formula & symmetry & system & functional & remark & electron band mass [m_0] & observed \\
\hline
Mg3MoN4 & Pmn21 & +1.5% biaxial strain in the (010) plane, other dimensions held & DFT (PBEsol) & doubtful & 2.54 & - \\
As2S3 & P-1 & +2% biaxial strain in the (001) plane, other dimensions held & rev-vdW-DF2 & - & 0.67 & - \\
Bi2OTe2 & P4/nmm & under an applied pressure of 2 GPa & rev-vdW-DF2 & - & 0.19 & - \\
Cl2HK & R-3m & - & HSE06 hybrid DFT & - & 0.50 & - \\
NiO6Ta2 & Cmmm & - & r2SCAN meta-GGA & not the ground state; doubtful & 0.87 & - \\
CGd2N2O2 & P-3m1 & - & r2SCAN meta-GGA & doubtful & 3.39 & - \\
BrCl3Fr3Rb & Amm2 & - & DFT (PBEsol) & - & 0.35 & - \\
Bi2GaS6Sb & R3m & under an applied pressure of 3 GPa & r²SCAN+D4 & - & 0.26 & - \\
C8H4N2S2 & P2_1/c & under an applied pressure of 4.5 GPa & HSE06+D3 & - & 3.93 & - \\
GaInO4Sr & Imma & - & r2SCAN meta-GGA & - & 0.30 & - \\
C10H8Br2Cl2N2Pd & P-1 & under an applied pressure of 1 GPa & vdW-DF-C09 & doubtful & 6.91 & - \\
NbO4Sc & P-4m2 & lattice fixed to that of YNbO4 & DFT (PBEsol) & doubtful & 0.61 & - \\
scheelite-type O4VY & I4_1/a & uniaxial ε_[001] = -4.5%, ε_⊥ = 0 & TM & doubtful & 3.31 & - \\
H2INa & P2_1/m & - & DFT-LDA & doubtful & 0.59 & - \\
In2NiO6Sn & R3 & - & HSE12 & - & 0.25 & - \\
C18H14O2Se2 & P-1 & (001) biaxial strain, ε = +1.5% & rVV10 & doubtful & 1.02 & - \\
K2NaP & P6_3/mmc & - & HSE06 hybrid DFT & - & 0.17 & - \\
F2GeH3NOS & P-1 & under an applied pressure of 0.5 GPa & HSE06+D3 & doubtful & 0.76 & - \\
BiF6In & R-3 & - & GAM & doubtful: it relaxed to a cell whose proportions differ from the given one's by over 8% & 0.70 & - \\
C4H8N10O8 & P-1 & (001) biaxial strain, ε = +1.5% & r²SCAN+D3(BJ) & doubtful & 5.19 & - \\
Bi4Se4TeS & C2/m & - & rev-vdW-DF2 & doubtful: the gap is so narrow that the bands may be inverted & 0.12 & - \\
BGaN2 & Aem2 & - & DFT-LDA & doubtful & 0.67 & - \\
Ba2O6SnTi & P4/mmm & - & r2SCAN meta-GGA & - & 0.39 & - \\
36H-CSi & - & +4.5% uniaxial strain parallel to [0001] & GFN1-xTB (tight binding) & - & 0.77 & unstrained CSi (alpha, wurtzite, P63mc): electron mass = 0.6 m_e (300 K) \\